Calculations on the (11-20) CdInPSe surface [R3m] (8.4 Å slab) with DFT-HSE06 yield a surface energy σ of 0.5 J m-2. With MEAM (force field), we obtain for the (11-20) surface of FeCoNi2 [P-3m1] (3.7 Å film) a surface energy σ of 2.1 J m-2. With DFT-HSE06, we obtain for the (100) LaCo₂AsN surface [Cmcm] (7.5 Å slab) (remark: doubtful: it includes the strain energy of another functional's geometry) a surface energy σ of 1.3 J m-2. With DFT-HSE06, we obtain for the (010) surface of Sc6PAs5 [C2/m] (5.7 Å film) (remark: doubtful: it includes the strain energy of another functional's geometry) a surface energy σ of 1.6 J m-2. Calculations on the (100) surface of tetragonal YOCl [P4/nmm] (9.7 Å film) with DFT (LDA) (remark: doubtful: it includes the strain energy of another functional's geometry) yield a surface energy σ of 1.0 J m-2. With SevenNet-0 (machine-learned potential), we obtain for the (001) Ta₆Cr₅Mn surface [Immm] (13.0 Å slab) a surface energy σ of 3.0 J m-2. With DFT-PBEsol, we obtain for the (010) CrPd₂Au₆ surface [C2/m] (4.0 Å slab) (remark: not the ground state) a surface energy σ of 1.5 J m-2. Calculations on the (010) NbPdSi surface [Pnma] (7.5 Å slab) with r2SCAN+D3(BJ)-ATM yield a surface energy σ of 2.7 J m-2. With DFT-r2SCAN, we obtain for the (001) Cu₂Ge surface [P4/nmm] (11.9 Å slab) a surface energy σ of 0.9 J m-2. With DFT-HSE06, we obtain for the (100) surface of V9Ir [C2/m] (12.0 Å film) (remark: doubtful: it includes the strain energy of another functional's geometry) a surface energy σ of 3.5 J m-2. With PET-OMat-S (machine-learned potential), we obtain for the (001) Sr₃Au₄Cu₂ surface [C2/m] (8.4 Å slab) a surface energy σ of 0.5 J m-2. With r2SCAN+rVV10, we obtain for the (100) LaRh₂B₂N surface [I4/mmm] (7.7 Å slab) a surface energy σ of 2.3 J m-2. Calculations on the (110) Y₃Ru₂Ni surface [P4/mmm] (9.5 Å slab) with DFT (LDA) (remark: doubtful: it includes the strain energy of another functional's geometry) yield a surface energy σ of 1.7 J m-2. With DFT-PBEsol, we obtain for the (100) CaPtSiGe₂ surface [I4mm] (4.4 Å slab) a surface energy σ of 0.9 J m-2. Calculations on the (010) Sr₂Ag surface [C2/m] (8.6 Å slab) with DFT-r2SCAN yield a surface energy σ of 0.5 J m-2. With EAM (force field), we obtain for the (11-20) AgCu₆ surface [R-3] (3.4 Å slab) a surface energy σ of 1.4 J m-2.